Calculated properties

| Compound | System | Functional | Remark | Result |
|---|---|---|---|---|
| hydroxylated monoclinic ZrO₂ (1̄11) surface with a bridging OH density of 4.5 nm⁻² | reaction [C4H8O]H* + Ru(EtCp)2 → [C4H8O]Ru(EtCp)* + EtCpH (Ru(EtCp)2 = bis(ethylcyclopentadienyl)ruthenium) at a full inhibitor layer of butanal (bound by butanal + H* → C4H9O*; 3.0 per nm²), 1.33 nm² cell | ωB97M-V//r2SCAN+rVV10 | not checked against measurements; the separated products may be too high | reaction energy (from the separated reactants to the separated products) 1.35 eV |
| the reaction SiCH3* + H* → CH4* + Si* on Ru/Si-terminated CsCl-type RuSi(110) | - | optB88-vdW//rev-vdW-DF2 | not checked against measurements | reaction energy (each species adsorbed separately) 0.38 eV |
| the reaction SiH2I2* → SiH2I* + I* on Si-terminated IrSi(011) (axes b < a < c) | - | rev-vdW-DF2 | not checked against measurements | reaction energy (each species adsorbed separately) -1.94 eV |
| bond scission step MoNCl₄* → MoCl₄* + N* on the Mo/N-terminated (001) facet of β-Mo₂N | - | optB88-vdW//rev-vdW-DF2 | this method puts whole depositions too far uphill | reaction energy (each species adsorbed separately) -0.96 eV |
| Si(100)-(2×1), with one Cl on each dimer atom | etch step (*Si)SiCl3 → *SiCl + SiCl2(g) (SiCl2 leaving; once the site has reacted with 2 Cl2), 1.18 nm² cell | RPBE//r2SCAN+rVV10 | r2SCAN+rVV10 missed its lab check on desorption; includes the strain of a crowded layer | reaction energy (to the separated products) -0.78 eV; desorption energy of the gaseous product -0.76 eV |
| dissociation of adsorbed SiHOC(CH₃)(CHC(CH₃)(O)) into adsorbed SiOC(CH₃)(CHC(CH₃)(O)) and an adsorbed H atom on the Si-terminated (111) surface of NiSi₂ | - | rev-vdW-DF2 | not checked against measurements | reaction energy (each species adsorbed separately) 0.17 eV |
| ligand-elimination step MoI* + H* → Mo* + HI* on Mo(111) | - | r2SCAN+rVV10//rev-vdW-DF2 | this method puts whole depositions too far uphill | reaction energy (each species adsorbed separately) 2.57 eV |
| the reaction CNC(CH3)(O)NC* → CNC(CH3)NC* + O* on Rh(111) | - | optB88-vdW//rev-vdW-DF2 | not checked against measurements | reaction energy (each species adsorbed separately) -1.39 eV |
| breakup of surface-bound CCC into adsorbed C2 and a C adatom on the aluminum-terminated (110) face of gamma-phase TiAl | - | r2SCAN+rVV10//rev-vdW-DF2 | not checked against measurements; the slab's lower magnetic state isn't used | reaction energy (each species adsorbed separately) 0.46 eV |
| surface reaction Mo(PF₃)₂_ads → Mo(PF₃)_ads + PF₃_ads on Mo₃Si(110), Si termination | - | RPBE//rev-vdW-DF2 | this method puts whole depositions too far uphill | reaction energy (each species adsorbed separately) -0.04 eV |
| bare (0001) face of ruthenium | reaction [C2H5O]* + HfCp(NMe2)3 → NMe2* + [C2H5O]Hf(C5H5)(NMe2)2 (HfCp(NMe2)3 = (cyclopentadienyl)tris(dimethylamido)hafnium) at a full inhibitor layer of ethanol (bound by EtOH → C2H5O* + ½ H2; 5.7 per nm²), less one molecule per cell,, 1.57 nm² cell | r2SCAN+rVV10 | not checked against measurements; the separated products may be too high | reaction energy (from the separated reactants to the separated products) 0.34 eV |
| clean strained Si(001)-(2×1), ε∥ = −3.0% | reaction P (second layer) + Si (top layer) → P (top layer) + Si (second layer) (direct exchange between the top two layers; the two bonded atoms swap places directly, with no adatom or vacancy to help), 2.22 nm² cell | r2SCAN+rVV10 | not checked against measurements | reaction energy -0.69 eV; reaction energy (to the product, at the best site found) -0.75 eV |